First-principles data

With hybrid DFT (HSE06), we obtain for N on O's site near the interface of monoclinic HfO2(001) on amorphous SiO2 (depth 0.5 Å in m-HfO2 (from interface 2), site coordinated by 2 Hf and 1 Si) (remark: one site in one model; involves a charge at which the stack's own anions bond to each other; this method missed its lab check; includes rebonding) a mass-weighted displacement ΔQ between the charge states (+1/0) of 13.4 amu^½ Å.

With DFT (r2SCAN), we obtain for N_O in anatase (titanium dioxide) (total magnetic moment 1 μB for q = +2 and 0 μB for q = +1, metastable configuration at q = +1) (remark: one charge is never the lowest (negative U); it has rearranged away from the named sites) a mass-weighted displacement ΔQ between the charge states (+2/+1) of 4.34 amu^½ Å and a largest displacement of an atom between the charge states (+2/+1) of 0.64 Å.